crystal & system & method & remark & Arrhenius activation energy of the reaction from the adsorbed state (250 °C) [eV] & log10 of the prefactor of the reaction from the adsorbed state in s⁻¹ (250 °C) & log10 of the rate constant of the reaction from the adsorbed state in s⁻¹ (250 °C) & log10 of the reverse rate constant in s⁻¹ (250 °C) & log10 of the reaction probability per collision (250 °C) \\
\hline
pristine Ru(0001) & reaction Ru(acac)2(CO)2 → Ru(acac)2(CO)* + CO* (Ru(acac)2(CO)2 = bis(acetylacetonato)dicarbonylruthenium) at a full inhibitor layer of bis(dimethylamino)dimethylsilane (bound by SiMe2(NMe2)2 → SiC6H17N2* + ½ H2; 1.9 per nm²), surface cell area 1.57 nm², p = 10 Pa & transition-state theory on r2SCAN+rVV10 & not checked against measurements; from a constrained structure, not a true saddle; the inhibitors move aside, over an unknown barrier; the top may be a constrained point on the way into the layer; the top may be too high; with estimated vibrations & 1.51 & 11.8 & -2.7 & -2.9 & -15.1 \\